Calculated properties

Calculations on CrMoV3 [Cmcm] with MS2 (remark: doubtful: it includes the strain energy of another functional's geometry) yield an alloy formation enthalpy from the I4/mmm parent compounds V3Cr2 and V3Mo2 of 31.72 meV per atom.